Calculated properties

AlRuO4 (P-42_1m) by DFT (r2SCAN) → energy gain of the most stable altermagnetic configuration over the lowest non-altermagnetic one -2.3 meV per magnetic atom
(101)-oriented CoZn surface (P4/mmm) by DFT (r2SCAN) → specific surface energy 1.51 J/m2
InW4O12 (Im-3m), no spin by DFT (r2SCAN) → formation energy from the elements -2.13 eV atom⁻¹
BiScIrO6 (P321) by r2SCAN+rVV10 → theoretical density 7.85 g cm⁻³, energy relative to competing phases 18 meV per atom, cohesive energy E_c 5.30 eV atom⁻¹
CuAuGeSe3 (P-1) by r2SCAN+rVV10 → theoretical density 6.81 g cm⁻³, energy relative to competing phases 86 meV per atom, cohesive energy E_c 3.51 eV atom⁻¹
Cu2MgGeSe4 (Pmn2_1) by r2SCAN+rVV10 → magnetic moment 0.00 μB/atom
Ba3NbO6 (P1) by DFT (r2SCAN) → calculated bandgap energy 1.14 eV
HfPdSi (Pnma) by DFT (r2SCAN) → K_0 181 GPa
MnGaB (P2/c) by DFT (r2SCAN) → theoretical density 6.40 g cm⁻³, energy relative to competing phases 44 meV per atom, cohesive energy E_c 4.35 eV atom⁻¹, D(E_F) 0.27 per eV per atom
Gd2Zn2O5 (Pna2_1) by DFT (r2SCAN) → volume 13.8 Å³/atom
W4Si3 (I-43d) by DFT (r2SCAN) → theoretical density 13.00 g cm⁻³, cohesive energy E_c 6.49 eV atom⁻¹, D(E_F) 0.295 per eV per atom
MnP-type FeP by DFT (r2SCAN) → theoretical density 6.36 g cm⁻³, energy relative to competing phases -74 meV per atom, cohesive energy E_c 4.47 eV atom⁻¹, D(E_F) 0.10 per eV per atom [experimental value: density 6.07 g/cm³ (orthorhombic)]